{"compound": "V2S", "space_group": "P4/nmm", "method": "r²SCAN+rVV10", "DOS near EF (about ±0.4 eV) [states/eV per atom]": 0.664}
{"compound": "MgSO4", "space_group": "Pmn21", "system": "neutral O vacancy (site 2 of 3), 24-atom cell", "method": "HSE06", "average outward breathing displacement of the defect's nearest neighbours [Å]": -0.189, "largest host-atom relaxation distance [Å]": 0.290}
{"compound": "TiS (titanium(II) sulfide)", "space_group": "P-6m2, No. 187", "system": "W dopant on a Ti site (W_Ti), site fraction 1/18", "method": "GFN1-xTB (tight binding)", "remark": "doubtful: it relaxed to a cell whose proportions differ from the given one's by over 8%", "DOS near EF (about ±0.4 eV) [states/eV per atom]": 2.595}
{"compound": "Zr2MoWSi2", "space_group": "C2/m, No. 12", "method": "AM05", "DOS near EF (about ±0.4 eV) [states/eV per atom]": 0.520}
{"compound": "PtPS", "space_group": "P213, No. 198", "method": "r2SCAN", "DOS near EF (about ±0.4 eV) [states/eV per atom]": 0.457}
{"compound": "Mg6Ir2Ag", "space_group": "P-3m1, No. 164", "system": "Cd dopant on a Mg site (Cd_Mg) (next to 4 Ir and 10 Mg), site fraction 1/24", "method": "r²SCAN+SOC", "DOS near EF (about ±0.4 eV) [states/eV per atom]": 0.371}
{"compound": "BaSr3CaZn", "space_group": "I4/mmm", "method": "PET-OMat-S (machine-learned potential)", "ΔHf [eV/atom]": -0.06}
{"compound": "La4PdAg3 (110)", "space_group": "P4/mmm, No. 123", "system": "thickness t = 13.2 Å", "method": "PBEsol", "surface energy per unit area [J/m^2]": 0.84}
{"compound": "RuNi5Cu2", "space_group": "Immm", "method": "PBEsol", "magnetic moment per atom [μ_B/atom]": 0.20}
{"compound": "Ag2Cu3", "space_group": "P4/nmm, No. 129", "system": "Zn dopant on an Ag site (Zn_Ag) (13-fold site), site fraction 1/16", "method": "r2SCAN", "substitution energy [eV]": -0.25}
{"compound": "Mg2Ni3P (10-10)", "space_group": "P63/mmc, No. 194", "system": "thickness t = 8.5 Å", "method": "PBEsol+DMFT", "largest persistent d-electron local moment in the paramagnet [μB]": 0.079, "maximum instantaneous local moment of a d shell [μB]": 0.950, "effective mass enhancement": 1.272}
{"compound": "Nb5Si3", "space_group": "Fmmm", "system": "In substituting for Si (site 3 of 3), 1 in 12", "method": "PBEsol", "substitution energy [eV]": 3.15}
{"compound": "Sc2TeSe", "space_group": "R3m, No. 160", "system": "P dopant on a Te site (P_Te), site fraction 1/7", "method": "SevenNet-l3i5 (machine-learned potential)", "substitution energy [eV]": -0.55}
{"compound": "Lu2S3O", "space_group": "Cm", "method": "PBEsol", "bulk modulus B [GPa]": 81}
{"compound": "RhCo3Ni2", "space_group": "Pm, No. 6", "method": "SOGGA", "DOS near EF (about ±0.4 eV) [states/eV per atom]": 1.139, "spin polarization around the Fermi energy [%]": -46.99, "largest local magnetic moment (spin contribution) [μB]": 1.786}
{"compound": "MgZrN2", "system": "(001) film, approximately 11 Å in thickness, {11-20}-oriented with respect to the parent hexagonal axes", "method": "r2SCAN", "conduction band minimum below the vacuum level [eV]": 1.76}
{"compound": "GaAl4AsSb4 (11-20)", "space_group": "R3m, No. 160", "system": "thickness t = 8.6 Å", "method": "HSE06", "calculated minimum direct band gap [eV]": 1.760}
{"compound": "K2O6IBr", "space_group": "R3m, No. 160", "method": "r2SCAN", "remark": "doubtful: the cell and its end members may not have kept one structure", "ΔE_mix vs. R3m KO3Br and R3m KO3I [meV atom⁻¹]": 10.82}
{"compound": "WMoIrAg", "system": "(001) film, ≈10-Å-thick layer, indices in the ordered crystal's lattice basis", "method": "LDA", "calculated VBM–CBM gap [eV]": 0.00}
{"compound": "MnS2 (manganese disulfide)", "space_group": "R-3m, No. 166", "system": "sheet, layer number N = 1", "method": "rev-vdW-DF2", "workfunction [eV]": 5.90}
{"compound": "Hf2Zr2CN (100)", "space_group": "Cmmm, No. 65", "system": "thickness t = 15.1 Å", "method": "r2SCAN", "surface energy per unit area [J/m^2]": 2.18}
{"compound": "K2ZnSi2O6", "space_group": "C2221, No. 20", "system": "Br dopant on an O site (Br_O) (site 1 of 4), site fraction 1/24", "method": "WC", "calculated widest gap in the density of states around EF [eV]": 3.767, "calculated energy separation between the highest filled and lowest empty states [eV]": 0.000}
{"compound": "Ti2Pt2GaSb", "space_group": "I-42d", "system": "(110) surface, 10.7 Å film", "method": "LAK", "ionisation energy [eV]": 4.23}
{"compound": "MgAu2Ga (10-10)", "space_group": "P63/mmc, No. 194", "system": "thickness t = 7.6 Å", "method": "vdW-DF-cx", "calculated VBM–CBM gap [eV]": 0.00}